Computed values

formula; symmetry; functional; average Bader charge of Mg [e]; average Bader charge of Pt [e]; average Bader charge of Cu [e]
Mg₂PtCu; No. 119; r²SCAN; 1.57; -2.35; -0.79